Computed values

Tm2Co3Al9 (Cmcm) by PBE -> mean atomic volume 15.6 A^3/atom
CsRb2Ni2F9 (P63/mmc) by PBE+U -> mean atomic volume 17.6 A^3/atom
Ti2MoVSi4 (Pmm2), ε_biax = +1.5% in the (010) plane by PET-OMAD-S (machine-learned potential) -> mean atomic volume 14.3 A^3/atom
GeSi2 (Cm) by GFN1-xTB (tight binding) -> mean atomic volume 22.7 A^3/atom